Calculations on a neutral N atom on Si's site in H-covered Si(001)-2×1, strained by +1.5% in its plane (2.44 nm² cell) with RPBE//r2SCAN+rVV10 (remark: r2SCAN+rVV10 missed its lab check; includes a rearrangement of the surface; the dopant has lost some of that site's bonds) yield a segregation energy from the ninth to the second atomic layer, negative if favourable of -0.90 eV.
Calculations on a neutral Sn atom on C's site in bare diamond(001)-2×1 (in-plane supercell area 1.01 nm²) with RPBE//r2SCAN+rVV10 (remark: r2SCAN+rVV10 missed its lab check; includes a rearrangement of the surface; its electronic state is in doubt; other bonds change too) yield a segregation energy from the ninth to the second atomic layer, negative if favourable of -10.30 eV.